{"formula": "Mg2CdO3", "sg": "P-3m1", "case": "pressurized to 4 GPa", "xc": "GW (G0W0 from r2SCAN)", "calculated Eg^dir [eV]": 4.340}